Computed values

PBEsol + harmonic transition-state theory on rescaled r2SCAN geometries and vibrations gives He_i migration in orthorhombic titanium disilicide (TiSi2) in Cmcm ([001] direction (fastest transport), He partial pressure 1 bar, extrapolated from infinite dilution, compounds not considered) (remark: not checked against measurements; the barrier within one plane is at rougher settings; reaching this path from the most stable site may cost more) a base-10 logarithm of the permeability in atoms per meter per second at 100 °C of -48.7, a base-10 logarithm of the permeability in atoms per meter per second at 400 °C of -20.0 and a base-10 logarithm of the permeability in atoms per meter per second at 800 °C of -6.7.
PBEsol + harmonic transition-state theory on rescaled r2SCAN geometries and vibrations predicts that S_i migration in tetragonal iridium oxide (IrO2) in P42/mnm (kick-out configuration with S in place of O at the energy minimum, transport along the fastest axis [001], H2S/H2 atmosphere with 1 bar of each gas, hypothetical dilute solution with no compound forming) (remark: not checked against measurements) has a base-10 logarithm of the permeability in atoms per meter per second at 100 °C of -53.6, a base-10 logarithm of the permeability in atoms per meter per second at 400 °C of -21.0 and a base-10 logarithm of the permeability in atoms per meter per second at 800 °C of -5.7.
PBEsol + harmonic transition-state theory on rescaled r2SCAN geometries and vibrations gives C_i migration in trigonal divanadium nitride (V2N) in P-31m (kick-out path with C replacing lattice N, fastest axis [001], CH4 and H2 partial pressures of 1 bar each, dilute limit, compound formation neglected) (remark: not checked against measurements; the lowest interstitial has a host atom off its site, which may take a high barrier to reach; in the undisturbed crystal it would dissolve less, bind to vacancies more strongly and perhaps move faster; one saddle of the network is mostly a move of host atoms, with an assumed prefactor) a base-10 logarithm of the permeability in atoms per meter per second at 100 °C of -21.2.
PBEsol + harmonic transition-state theory on rescaled r2SCAN geometries and vibrations predicts that O_i migration in cubic tungsten mononitride (WN) in Pm-3m (O replacing N at rest, the N atom kicked out, gas reference O2 at 1 bar, dilute, no compounds formed) (remark: not checked against measurements; the lowest interstitial has a host atom off its site, which may take a high barrier to reach; in the undisturbed crystal it would dissolve less, bind to vacancies much more strongly and perhaps move faster; one hop wasn't confirmed by a DFT saddle, so a barrier may be higher; a lower path may have been missed; reaching this path from the most stable site may cost more; beyond the dilute limit, so only a formal value) has a base-10 logarithm of the permeability in atoms per meter per second at 100 °C of -31.4, a base-10 logarithm of the permeability in atoms per meter per second at 400 °C of -9.5 and a base-10 logarithm of the permeability in atoms per meter per second at 800 °C of 0.7.
PBEsol + harmonic transition-state theory on rescaled RPBE geometries and vibrations gives C migration by the interstitial mechanism in Co in P63/mmc (ferromagnetic, in the fastest direction, within the (001) plane, under 1 bar each of CH4 and H2, as if the solution stayed dilute and no compound formed) (remark: the same calculation in RPBE missed its lab check on diffusivities) a base-10 logarithm of the permeability in atoms per meter per second at 100 °C of -11.9 and a base-10 logarithm of the permeability in atoms per meter per second at 400 °C of 6.1.
r2SCAN + harmonic transition-state theory predicts that B_i migration in tetragonal Ti2CN in I41/amd (fastest diffusion direction, in the (001) plane, p(B2H6) = p(H2) = 1 bar, assuming a dilute solution and no compound formation) (remark: not checked against measurements) has a base-10 logarithm of the permeability in atoms per meter per second at 100 °C of -37.6, a base-10 logarithm of the permeability in atoms per meter per second at 400 °C of -8.6 and a base-10 logarithm of the permeability in atoms per meter per second at 800 °C of 4.9.
PBEsol + harmonic transition-state theory on rescaled r2SCAN geometries and vibrations gives N_i migration in hexagonal tantalum disilicide (TaSi2) in P6222 (fastest diffusion direction, in the (001) plane, p(NH3) = p(H2) = 1 bar, assuming a dilute solution and no compound formation) (remark: not checked against measurements; a lower path may have been missed) a base-10 logarithm of the permeability in atoms per meter per second at 100 °C of -21.6, a base-10 logarithm of the permeability in atoms per meter per second at 400 °C of -1.6 and a base-10 logarithm of the permeability in atoms per meter per second at 800 °C of 7.9.
r2SCAN+rVV10 + harmonic transition-state theory on rescaled r2SCAN geometries and vibrations gives F migration by the interstitial mechanism in NiSi2 in Fm-3m (under 1 bar of F2, as if the solution stayed dilute and no compound formed) (remark: not checked against measurements; beyond the dilute limit, so only a formal value) a base-10 logarithm of the permeability in atoms per meter per second at 100 °C of 10.3 and a base-10 logarithm of the permeability in atoms per meter per second at 400 °C of 14.0.
RPBE + harmonic transition-state theory on rescaled r2SCAN geometries and vibrations gives F_i migration in hexagonal molybdenum monocarbide (MoC) in P-6m2 (kick-out path with F replacing lattice C, fastest axis [001], F2 pressure of 1 bar, dilute limit, compound formation neglected) (remark: not checked against measurements) a base-10 logarithm of the permeability in atoms per meter per second at 100 °C of -51.3, a base-10 logarithm of the permeability in atoms per meter per second at 400 °C of -20.3 and a base-10 logarithm of the permeability in atoms per meter per second at 800 °C of -5.9.